Calculated properties

Be3B2O6 [P42/mnm] (-1% uniaxial strain along [100]) was studied in HSE06@PBE, where its calculated band gap E<sub>g</sub> equals 9.6 eV.